| Compound | System | Method | Remark | Result |
|---|---|---|---|---|
| amorphous SiO2 with 4.1 OH per nm² | reaction Ru(acac)2(CO)2 → Ru(acac)2(CO)* + CO (Ru(acac)2(CO)2 = bis(acetylacetonato)dicarbonylruthenium) at a full inhibitor layer of bis(dimethylamino)dimethylsilane (bound by SiMe2(NMe2)2 + H* → SiC4H12N* + C2H7N; 2.1 per nm²), less one molecule per cell,, 1.45 nm² cell, gas at 10 Pa | transition-state theory on r2SCAN+rVV10 | not checked against measurements; an unconfirmed saddle; one patch of a glass that a learned potential made; the reference layer relaxed to a lower form; the slab has a lower form; with estimated vibrations | log₁₀ of the net reaction rate per surface site (s⁻¹) at 150 °C, side reactions ignored -21.0; log₁₀ of the net reaction rate per surface site (s⁻¹) at 250 °C, side reactions ignored -17.7; log₁₀ of the net reaction rate per surface site (s⁻¹) at 350 °C, side reactions ignored -15.5 |
| a-Si₃N₄ with an areal density of 4.3 per nm² for NH₂ and 4.3 per nm² for NH | reaction N-H* + Hf(MeCp)2Me(OMe) → N-Hf(MeCp)2Me* + MeOH (Hf(MeCp)2Me(OMe) = methoxo(methyl)bis(methylcyclopentadienyl)hafnium) at a full inhibitor layer of butanal (bound by butanal → C4H8O*; 0.9 per nm²), 1.16 nm² cell, gas at 10 Pa | transition-state theory on HSE06-D3(BJ)//r2SCAN+rVV10 | not checked against measurements; its edge-sharing tetrahedra may be unusually reactive; one patch of a glass that a learned potential made; the slab has a lower form; with estimated vibrations | log₁₀ of the net reaction rate per surface site (s⁻¹) at 150 °C, side reactions ignored -4.0; log₁₀ of the net reaction rate per surface site (s⁻¹) at 250 °C, side reactions ignored -4.1; log₁₀ of the net reaction rate per surface site (s⁻¹) at 350 °C, side reactions ignored -4.1 |
| amorphous Al₂O₃ surface with an OH density of 7.2 nm⁻² | reaction O-[C3H9Si]* + HfCl4 → O-HfCl3* + [C3H9Si]Cl at a full inhibitor layer of (dimethylamino)trimethylsilane (bound by SiMe3(NMe2) + H* → SiC3H9* + C2H7N; 2.7 per nm²), less one molecule per cell,, 1.11 nm² cell, gas at 10 Pa | transition-state theory on ωB97M-V//r2SCAN+rVV10 | not checked against measurements; one patch of a glass that a learned potential made; the slab has a lower form; with estimated vibrations | log₁₀ of the net reaction rate per surface site (s⁻¹) at 150 °C, side reactions ignored -7.3; log₁₀ of the net reaction rate per surface site (s⁻¹) at 250 °C, side reactions ignored -3.4; log₁₀ of the net reaction rate per surface site (s⁻¹) at 350 °C, side reactions ignored -0.7 |
| bare W(110) | reaction MoCl5 → MoCl4* + Cl* at a full inhibitor layer of HCOOH (bound by HCOOH → CHO2* + ½ H2; 7.4 per nm²), 1.48 nm² cell, gas at 10 Pa | transition-state theory on rev-vdW-DF2//r2SCAN+rVV10 | not checked against measurements; from a constrained structure, not a true saddle; the inhibitors move aside, over an unknown barrier; the product can fall back, so it assumes a further step that takes 1 s; the top may be a constrained point on the way into the layer; with estimated vibrations | log₁₀ of the net reaction rate per surface site (s⁻¹) at 250 °C, side reactions ignored -5.9; log₁₀ of the net reaction rate per surface site (s⁻¹) at 400 °C, side reactions ignored -6.6; log₁₀ of the net reaction rate per surface site (s⁻¹) at 550 °C, side reactions ignored -7.9 |
| clean Ru(0001) surface | reaction HfCp(NMe2)3 → C11H22HfN3* + H* (by C-H scission; HfCp(NMe2)3 = (cyclopentadienyl)tris(dimethylamido)hafnium) at a full inhibitor layer of butanal (bound by butanal → C4H7O* + ½ H2; 3.8 per nm²), 1.57 nm² cell, gas at 10 Pa | transition-state theory on optB88-vdW//r2SCAN+rVV10 | not checked against measurements; a product has no bond to the surface, and might desorb; an unconfirmed saddle; assumes that the H is carried off; with estimated vibrations | log₁₀ of the net reaction rate per surface site (s⁻¹) at 150 °C, side reactions ignored -7.7; log₁₀ of the net reaction rate per surface site (s⁻¹) at 250 °C, side reactions ignored -7.6; log₁₀ of the net reaction rate per surface site (s⁻¹) at 350 °C, side reactions ignored -7.4 |
| clean Mo(110) surface | reaction Ru(EtCp)2 → C14H17Ru* + H* (by C-H scission; Ru(EtCp)2 = bis(ethylcyclopentadienyl)ruthenium) at a full inhibitor layer of (dimethylamino)trimethylsilane (bound by SiMe3(NMe2) → SiC5H14N* + ½ H2; 2.0 per nm²), less one molecule per cell,, 1.54 nm² cell, gas at 10 Pa | transition-state theory on r2SCAN+rVV10 | not checked against measurements; an unconfirmed saddle; assumes that the H is carried off; with estimated vibrations | log₁₀ of the net reaction rate per surface site (s⁻¹) at 150 °C, side reactions ignored 4.2; log₁₀ of the net reaction rate per surface site (s⁻¹) at 250 °C, side reactions ignored 4.1; log₁₀ of the net reaction rate per surface site (s⁻¹) at 350 °C, side reactions ignored 4.1 |
| bare TiN(100) | reaction MoF6 → MoF5* + F* at a full inhibitor layer of aniline (bound by aniline → C6H6N* + ½ H2; 4.5 per nm²), 1.78 nm² cell, gas at 10 Pa | transition-state theory on r2SCAN+rVV10 | not checked against measurements; from a constrained structure, not a true saddle; the adsorbed precursor is ionized, so this holds only at about one per cell; the rate leaves out the wait in a deeper state, so may be far too fast; the top may be a constrained point on the way into the layer; with estimated vibrations | log₁₀ of the net reaction rate per surface site (s⁻¹) at 250 °C, side reactions ignored -3.8; log₁₀ of the net reaction rate per surface site (s⁻¹) at 400 °C, side reactions ignored -2.8; log₁₀ of the net reaction rate per surface site (s⁻¹) at 550 °C, side reactions ignored -2.1 |
| m-ZrO₂(1̄11) hydroxylated with 4.5 bridging OH nm⁻² | reaction Ru(tmm)(CO)3 → Ru(tmm)(CO)2* + CO (Ru(tmm)(CO)3 = tricarbonyl(trimethylenemethane)ruthenium) at a full inhibitor layer of butanal (bound by butanal + H* → C4H9O*; 3.0 per nm²), less one molecule per cell,, 1.33 nm² cell, gas at 10 Pa | transition-state theory on rev-vdW-DF2//r2SCAN+rVV10 | not checked against measurements; with estimated vibrations | log₁₀ of the net reaction rate per surface site (s⁻¹) at 150 °C, side reactions ignored -14.9; log₁₀ of the net reaction rate per surface site (s⁻¹) at 250 °C, side reactions ignored -12.3; log₁₀ of the net reaction rate per surface site (s⁻¹) at 350 °C, side reactions ignored -10.5 |
| amorphous HfO₂ surface with an OH density of 6.7 nm⁻² | reaction CH3O3S* + H* → MeSO3H at a full inhibitor layer of methanesulfonic acid (bound by MeSO3H + OH* → CH3SO3* + H2O; 4.2 per nm²), 1.19 nm² cell | transition-state theory on HSE06-D3(BJ)//r2SCAN+rVV10 | r2SCAN+rVV10 missed its lab check on layers' densities and losses; a higher saddle may lie on the way; one patch of a glass that a learned potential made; the loss may only thin the layer | log₁₀ of the net reaction rate per surface site (s⁻¹) at 150 °C, side reactions ignored -8.6; log₁₀ of the net reaction rate per surface site (s⁻¹) at 250 °C, side reactions ignored -3.4; log₁₀ of the net reaction rate per surface site (s⁻¹) at 350 °C, side reactions ignored 0.1; log₁₀ of the net reaction rate per surface site (s⁻¹) at 450 °C, side reactions ignored 2.7 |
| (2×1)-reconstructed Si₀.₅Ge₀.₅(100) with each dimer atom capped by one H | reaction Ge2H6 → GeH2(GeH3)* + H* (opening one of the surface's Si-Ge bonds), 1.22 nm² cell, gas at 10 Pa | transition-state theory on optB88-vdW//r2SCAN+rVV10 | r2SCAN+rVV10 missed its lab check on sticking probabilities; one random arrangement of the alloy; with estimated vibrations | log₁₀ of the net reaction rate per surface site (s⁻¹) at 150 °C, side reactions ignored -15.8; log₁₀ of the net reaction rate per surface site (s⁻¹) at 250 °C, side reactions ignored -12.6; log₁₀ of the net reaction rate per surface site (s⁻¹) at 350 °C, side reactions ignored -10.4; log₁₀ of the net reaction rate per surface site (s⁻¹) at 450 °C, side reactions ignored -8.8 |
| bare Cu(111) | reaction C5HF6O2* + H2O → Hhfac + OH* at a full inhibitor layer of hexafluoroacetylacetone (enol) (bound by Hhfac → C5HO2F6* + ½ H2; 2.7 per nm²), 1.48 nm² cell, gas at 10 Pa | transition-state theory on r2SCAN+rVV10 | this method missed its lab check on layers' densities and losses; includes a rearrangement of the surface | log₁₀ of the net reaction rate per surface site (s⁻¹) at 150 °C, side reactions ignored -3.0; log₁₀ of the net reaction rate per surface site (s⁻¹) at 250 °C, side reactions ignored -1.6; log₁₀ of the net reaction rate per surface site (s⁻¹) at 350 °C, side reactions ignored -1.2; log₁₀ of the net reaction rate per surface site (s⁻¹) at 450 °C, side reactions ignored -1.1 |